First-principles data

A Ga atom (bonded to 4 O; 3.44 Å from the defect) at interstitial H (charge +1; as a hydroxyl; nearest metals Ga at 2.3 Å, Zn at 2.5 Å, Zn at 2.6 Å, Ga at 2.6 Å and Zn at 2.8 Å) in amorphous InGaZnO₄ quenched at 270 K/ps was studied in r2SCAN (remark: not checked against measurements; a learned potential made the glass; includes a lasting rearrangement of the glass; without the cell's charged background, about 0.2 eV higher per unit of positive charge; with the core hole its sign may differ), where its Ga 1s XPS binding energy shift (initial-state approximation) referenced to the mean of all Ga sites in the defect-free film equals 0.03 eV and its initial-state Ga 1s core-level binding energy shift relative to the same atom in the defect-free structure equals 0.05 eV.
Within r2SCAN, a Ga atom (bonded to 5 O; 3.27 Å from the defect) at an O vacancy (charge +2; the missing O was bonded to 3 Ga; nearest metals Ga at 2.2 Å, Ga at 2.3 Å, Ga at 2.7 Å, Ga at 3.3 Å and Ga at 3.8 Å) in Ga₂O₃ (amorphous) (remark: not checked against measurements; a learned potential made the glass; without the cell's charged background, about 0.2 eV higher per unit of positive charge; with the core hole its sign may differ) is found to have a Ga 1s XPS binding energy shift (initial-state approximation) referenced to the mean of all Ga sites in the defect-free film of -0.05 eV and an initial-state Ga 1s core-level binding energy shift relative to the same atom in the defect-free structure of 0.15 eV.
A Ga atom (bonded to 4 O; 3.45 Å from the defect) at an O vacancy holding one H (charge +1; as H on metal; the missing O was bonded to 1 In, 1 Ga and 2 Zn; nearest metals Ga at 1.8 Å, Zn at 1.9 Å, In at 2.4 Å, Zn at 2.6 Å and Ga at 3.6 Å) in amorphous 1:3:2 indium-gallium-zinc oxide was studied in r2SCAN (remark: not checked against measurements; a learned potential made the glass; without the cell's charged background, about 0.2 eV higher per unit of positive charge; with the core hole its sign may differ), where its Ga 1s XPS binding energy shift (initial-state approximation) referenced to the mean of all Ga sites in the defect-free film equals 0.13 eV and its initial-state Ga 1s core-level binding energy shift relative to the same atom in the defect-free structure equals -0.07 eV.
Within r2SCAN, a Ga atom (bonded to 4 O; to 5 O without the defect; 2.51 Å from the defect) at an O vacancy (charge 0; the missing O was bonded to 3 Ga; nearest metals Ga at 1.5 Å, Ga at 1.7 Å, Ga at 2.5 Å, In at 3.0 Å and Ga at 3.3 Å) in amorphous In-Ga oxide (In:Ga = 1:1) (remark: not checked against measurements; a learned potential made the glass; with the core hole its sign may differ) is found to have a Ga 1s XPS binding energy shift (initial-state approximation) referenced to the mean of all Ga sites in the defect-free film of 0.05 eV and an initial-state Ga 1s core-level binding energy shift relative to the same atom in the defect-free structure of 0.33 eV.